First-principles data

[MS0] BaAg2AlSe4 (barium silver aluminum selenide) in I-42m, tetragonal, on the lattice of BaAg2InSe4: electronic DOS in a window of about ±0.2 eV centered on the Fermi energy = 0.371 states/eV per atom
[PBEsol+SOC] Fe2ZnSi (iron zinc silicide) in P4/mmm, tetragonal, +4.5% uniaxial strain along [001]: electronic DOS in a window of about ±0.2 eV centered on the Fermi energy = 0.994 states/eV per atom, maximum local spin moment = 0.743 Bohr magnetons, maximum absolute site-resolved orbital moment m_orb = 0.032 Bohr magnetons
[HSE06] Cr6SnSi (chromium tin silicide) in P3, trigonal (remark: doubtful: it includes the strain energy of another functional's geometry): ΔHf = 0.81 eV/atom
[PBEsol] intermetallic W2Co2NiRh in C2, monoclinic, +0.8% biaxial strain in the (001) plane: volume = 12.7 A^3/atom